compound  method  total-energy change for the migration step [eV]  migration barrier [eV]
O hopping along Ge(for Si⁰)-Si²⁺-O at a Si(001)/SiO2 interface, model B (entry 30: Si-Si 2.37 Å, Si-O-Si 143°) at -3.0% strain  PET-MAD (a learned potential)  4.96  5.33
Ge hopping along Si⁰-Si³⁺-O at a Si(111)/SiO2 interface, model A (entry 1: Si-Si 2.34 Å, Si-O-Si 117°)  PET-MAD (a learned potential)  1.96  1.98
silicon migration pathway O–Si(IV)–O at the interface between (001) silicon and SiO₂ (model A, around site 28, 148° and 148° Si–O–Si angles)  PET-MAD (a learned potential)  -0.436  0.796
O–Si(IV)–O diffusion step for hydrogen at the model D interface between Si(110) and SiO₂ (around site 16, with Si–O–Si angles of 129° and 152°)  PET-MAD (a learned potential)  0.758  0.964
O hopping along Si³⁺-Si³⁺-O at a Si(001)/SiO2 interface, model B (entry 36: Si-Si 2.26 Å, Si-O-Si 145°)  r²SCAN (VASP, on a learned potential's structure)  6.18  6.74
Al hopping along O-Si⁴⁺-O in amorphous SiO2, model A (around 79: Si-O-Si 137° and 138°) at -2.5% strain  hybrid DFT (HSE06)  0.204  1.92
O–Si⁴⁺–O migration pathway for Be around site 9 of amorphous SiO₂ sample A (Si–O–Si angles of 123° and 127°)  PET-MAD (a learned potential)  -1.56  0.394
C hopping along C(for Si³⁺)-C(for O)-C(for Si⁴⁺) at a Si(111)/SiO2 interface, model A (across 42: Si-O-Si 162°)  PET-MAD (a learned potential)  -0.207  1.22
sulfur diffusion via the O–Si⁴⁺–O path around site 21 (∠Si–O–Si = 150° and 141°) in model B of the +5.0%-strained Si(001)/SiO₂ interface  r²SCAN (CP2K, on a learned potential's structure)  -0.579  1.13
B hopping along O-Si⁴⁺-NH(for O) at a thick rough Si(001)/SiO2 interface, model C (around 24: Si-O-Si 136° and 125°) at -2.0% strain with charge +1  hybrid DFT (HSE06)  -0.541  1.47
As hopping along Si⁰-Si²⁺-O at a rough Si(001)/SiO2 interface (entry 27: Si-Si 2.45 Å, Si-O-Si 142°)  r²SCAN (CP2K, on a learned potential's structure)  0.909  2.06
N hopping along O-Si⁴⁺-O at a Si(110)/SiO2 interface, model A (around 19: Si-O-Si 139° and 147°) at -1.2% strain  r²SCAN (VASP, on a learned potential's structure)  -0.195  1.78
H jump along Si(0)–Ge–CH₂ with Ge in place of Si(II) and CH₂ in place of O at the SiO₂/Si(110) interface (model H, entry 20, d(Si–Si) = 2.40 Å, θ(Si–O–Si) = 129°, strain ε = +3.0%)  PET-MAD (a learned potential)  0.289  1.63
B hopping along Si⁰-Si³⁺-O at a Si(110)/SiO2 interface, model E (entry 1: Si-Si 2.34 Å, Si-O-Si 115°) at -2.0% strain with charge +1  PET-MAD (a learned potential)  -0.250  1.02
Ga jump along O-Y-O, with Y replacing Si⁴⁺, at the model C Si(110)/SiO₂ interface (around site 1, ∠Si-O-Si = 123° and 144°)  PET-MAD (a learned potential)  0.306  0.379
Si⁴⁺–O–Si⁴⁺ diffusion path of phosphorus across site 1 (Si–O–Si = 119°) in a-SiO₂ structure A  PET-MAD (a learned potential)  -0.249  1.05